According to rev-vdW-DF2, CH₃CHCH₂ adsorbed on CO-precovered Ir(211) with 7.3 CO per nm² (1.09 nm² cell) (remark: the layer rearranges into a higher form than its reference, and a lower one may exist; the layer has a lower arrangement that the search missed) has a d(C_ads–Ir_surf), shortest of 2.12 Å, a largest C-H bond length inside the adsorbate of 1.11 Å and a longest C-C bond length in the adsorbate of 1.52 Å.